Calculated properties

[B3LYP-D4/C-PCM] first transition state in the aqueous cleavage of the B-O bond of [B(OH)F2-OSiH3]⁻ (a cluster model of borosilicate glass) by OH⁻, 3 further explicit waters, etchant at 1 mol/L, dissociative path; at this point: B-O breaks (remark: continuum solvation is poor at so high a charge): length of the B–O bond to the leaving group = 2.352 angstrom, imaginary frequency (absolute value) = 132 1/cm
[PBE0-D3(BJ) on r²SCAN+rVV10 geometries] Si30C10O55H30 supercell representing OSG (SiCOH) with 1 terminal methyl per 3 Si, reaction Si-CH3 + H2 → Si-H + CH4 of one molecule with one Si-CH3 bond, lowest found in a search over such bonds (remark: barely checked against measurements; the glass is a bond-switching model; probably about 0.2 eV too low, to judge by coupled cluster on molecules): transition-state energy relative to the gas-phase molecule and pristine glass = 2.77 eV
[ωB97M-V//ωB97X-D3(BJ)] gas-phase dissociation n-C3F7⁻ → C2F4 + CF3⁻, parent molecule: heptafluoropropyl radical (remark: not checked against measurements): E_diss at 0 K = 2.00 eV
[rev-vdW-DF2] reaction CH2CHCH(CH2)O* + O* → CH2CH(O)CHCH* + OH* on the Ir(111) surface (remark: this method missed its lab check): energy barrier measured from the isolated adsorbed reactants = 1.39 eV
[HSE06 on r²SCAN geometries] InGaZnO4 in the amorphous state, O atom (bonded to 2 In and 1 Ga; 2.60 Å from the defect) at an O vacancy holding one H (charge -1; as H on metal; the missing O was bonded to 3 In and 1 Zn; nearest metals In at 2.1 Å, Zn at 2.3 Å, In at 2.5 Å, In at 2.8 Å and Ga at 3.0 Å) (remark: such values missed their lab check; a learned potential made the glass; it may ionize in a larger cell; metals trap two of the electrons, and in HSE06 such forms are almost never as stable as charge +1; includes a lasting rearrangement of the glass): ¹⁷O QCC (C_Q) = 6.37 MHz
[LC-ωPBE-D3(BJ)/SMD//B3LYP-D4] Si-O bond breaking (Ti silicate cluster: Si(OH)3-OTi(OH)3, etchant: H3PO4, solvent: water), 3 further explicit waters, etchant at 1 mol/L, an alternative to the lowest path found, associative path (remark: this method missed its lab check; the metal has fewer neighbors than in many solids, so may react far more easily than its film; the metal may hold too few waters; forms with a further bridge, which can be much lower, were left out): Gibbs free energy of activation ΔG‡ at 25 °C for the greatest climb from the reactants or any previously reached minimum = 75.3 kJ mol⁻¹
[r²SCAN-D4//ωB97X-D3(BJ)] gaseous FeCpMe(CO)⁻, doublet, anion of: carbonyl(cyclopentadienyl)(methyl)iron: quartet–doublet electronic energy gap (EQ − ED) = 0.71 eV
[transition-state theory on rev-vdW-DF2//r²SCAN+rVV10] methylated amorphous SiO2 with 2.8 Si-CH3/nm² and 1.4 OH/nm² (model of SiOCH), reaction OH* + EtSH → SEt* + H2O (EtSH = ethanethiol), 1.45 nm² cell, gas at 10 Pa (remark: this method missed its lab check on sticking probabilities; one patch of a glass that a learned potential made; the slab may have a lower form; with estimated vibrations): activation energy of the reaction from the adsorbed state, from the local Arrhenius slope at 250 °C = 1.55 eV, log10(k/s⁻¹) from the adsorbed state at 250 °C = -3.5, log10(k_rev/s⁻¹) at 250 °C = 4.2, log10 γ (γ = reaction probability per collision) at 250 °C = -14.8
[HSE06-D3(BJ)//r²SCAN+rVV10] amorphous TiO2 with 4.1 OH/nm², reaction RuCpEt(CO)2 → Ru(C5H5)Et(CO)* + CO (RuCpEt(CO)2 = dicarbonyl(cyclopentadienyl)(ethyl)ruthenium), 1.46 nm² cell (remark: r2SCAN+rVV10 missed its lab check on barriers; one patch of a glass that a learned potential made): reaction barrier from the adsorbed state = 2.23 eV, ΔETS (vs. separated reactants) = 1.06 eV
[ωB97M-V//ωB97X-D3(BJ)] gas-phase dissociative electron attachment e⁻ + ZrCl3(OtBu) → ZrCl3⁻ + OtBu (remark: not checked against measurements; a ground state's spin is unsure): thermochemical threshold at 0 K = 3.71 eV
[r²SCAN+rVV10] otherwise H-passivated (110) surface of Si, band of the symmetric C-H stretch of CH3 bonded to Si (one mode per cell) at the reacting site before the step SiH2CH3* → SiH* + CH4(g) (at two bonded surface atoms (Si-SiH2CH3 and Si-H)), 1.3 nm² cell: harm. freq. = 3024 1/cm, anharmonic vibrational frequency in the Morse approximation = 2896 1/cm, harmonic wavenumber after deuteration (H → D) = 2171 1/cm
[transition-state theory on r²SCAN+rVV10] Cl-covered Ge(001)-2×1, reaction GeH4(g) + Cl* → H* + GeH3Cl(g) (exchange with a surface group; the two bonds swap partners) at a surface Sn atom next to Ge, 2.56 nm² cell (remark: not checked against measurements): decadic logarithm of the rate per available site in 1/s, from the gas phase over the barrier, at 1 Torr and 300 °C = -7.7, decadic logarithm of the rate per available site in 1/s, from the gas phase over the barrier, at 1 Torr and 400 °C = -6.1, decadic logarithm of the rate per available site in 1/s, from the gas phase over the barrier, at 1 Torr and 500 °C = -5.0
[ωB97M-V//ωB97X-D3(BJ)] gas-phase H3PO3 fragmentation yielding HOPHO and OH, parent molecule: phosphonic acid (remark: not checked against measurements): bond dissociation energy at 0 K = 5.06 eV
[r²SCAN] rhombohedral PZT 50/50 (R3m, No. 160), Y_Pb defect, on the 3a site with 9 O neighbours at a mean 2.77 Å: shortest Y–O bond length, q = +1 = 2.26 angstrom, Y off-site displacement, q = +1 = 0.33 angstrom
[PBEsol on r²SCAN+rVV10 geometries] CaHfO3 perovskite, (110) film at 0% biaxial strain, space group P-1, pseudocubic axes a ≤ b (remark: not checked against measurements): mean Born dynamical charge of oxygen in the a direction = -2.64 e, average Born effective charge of O along the b axis = -2.70 e, ⟨Z*cc⟩ of O = -2.70 e
[PBE0-D3(BJ)//ωB97X-D3(BJ)] pre-reaction complex of the gas-phase protolysis CuCl + HI → CuI + HCl, singlet (remark: not checked against measurements): ΔH_298 with respect to the isolated reactants = -96.9 kJ mol⁻¹